DFT results

According to r2SCAN meta-GGA, Ta2NiZn3 (space group P63/mmc) has a minimum Zn–Zn interatomic distance of 2.45 Å, a shortest Ni–Zn bond length of 2.46 Å and a shortest Ta–Zn bond length of 2.86 Å.
According to r2SCAN meta-GGA, OsYSr₂O₆ (space group P2₁/c) has an electron band mass of 0.95 m₀.